Sc3GaTe6 (Cmc21), Sc vacancy, site 8b at 0.18 0.4 0.11, in the growth that favours it most; r2SCAN+rVV10 with HSE06 band edges; midgap formation energy 0.58 eV